DFT results

BaLaYSnOS in #129 was studied in r2SCAN+rVV10, where its surface energy γ of the lowest-energy face in its most stable termination equals 0.45 J/m2 and its work function Φ for the most stable facet and termination equals 1.91 eV.
Within r2SCAN+rVV10, Sr8O7 in #123 is found to have a surface energy γ of the lowest-energy face in its most stable termination of 0.56 J/m2.
Within r2SCAN, KY4Th3As6Te2 in #166 is found to have a surface energy γ of the lowest-energy face in its most stable termination of 0.48 J/m2.
Ba3MgAu5 in #59 was studied in r2SCAN, where its surface energy γ of the lowest-energy face in its most stable termination equals 0.33 J/m2 and its work function Φ for the most stable facet and termination equals 2.03 eV.
Within r2SCAN, Sc6As5S in #12 is found to have a surface energy γ of the lowest-energy face in its most stable termination of 0.71 J/m2 and a work function Φ for the most stable facet and termination of 3.83 eV.
BaLaPdAu in #59 was studied in r2SCAN+rVV10, where its surface energy γ of the lowest-energy face in its most stable termination equals 0.42 J/m2 and its work function Φ for the most stable facet and termination equals 2.28 eV.
Y4O in #164 was studied in r2SCAN, where its surface energy γ of the lowest-energy face in its most stable termination equals 0.57 J/m2 and its work function Φ for the most stable facet and termination equals 2.57 eV.
CsNiCuP2 in #119 was studied in r2SCAN, where its surface energy γ of the lowest-energy face in its most stable termination equals 0.35 J/m2.
Within r2SCAN, KZr5Se6 in #187 is found to have a surface energy γ of the lowest-energy face in its most stable termination of 0.57 J/m2 and a work function Φ for the most stable facet and termination of 2.04 eV.
SrSc4Ru2Sn in Cmcm was studied in r2SCAN+rVV10, where its surface energy γ of the lowest-energy face in its most stable termination equals 0.49 J/m2 and its work function Φ for the most stable facet and termination equals 2.17 eV.
Zr6CO in #155 was studied in r2SCAN, where its surface energy γ of the lowest-energy face in its most stable termination equals 1.59 J/m2 and its work function Φ for the most stable facet and termination equals 3.72 eV.
BaCu6Al5 in I-42d was studied in r2SCAN, where its surface energy γ of the lowest-energy face in its most stable termination equals 0.66 J/m2 and its work function Φ for the most stable facet and termination equals 2.74 eV.
Within r2SCAN, La3ThN4 in #221 is found to have a surface energy γ of the lowest-energy face in its most stable termination of 0.55 J/m2 and a work function Φ for the most stable facet and termination of 1.39 eV.
Within r2SCAN, BaCu3Al2 in Cmcm is found to have a surface energy γ of the lowest-energy face in its most stable termination of 0.60 J/m2.
YAc2V2N6 in #139 was studied in r2SCAN, where its surface energy γ of the lowest-energy face in its most stable termination equals 0.64 J/m2 and its work function Φ for the most stable facet and termination equals 1.26 eV.
Within r2SCAN, Cs2Ba4Sc20Hf2Ge6N17 in #139 is found to have a surface energy γ of the lowest-energy face in its most stable termination of 0.05 J/m2 and a work function Φ for the most stable facet and termination of 0.95 eV.